First-principles data

Task: estimate the hybrid DFT (HSE06) result for Ho2PoS2 in Immm, No. 71.
Answer: density 6.55 g/cm³ and energy above competing phases 10 meV/atom

Task: estimate the r2SCAN+rVV10 result for β-Zr2N2S.
Answer: density 5.56 g/cm³, energy above competing phases -187 meV/atom and cohesive energy 6.97 eV/atom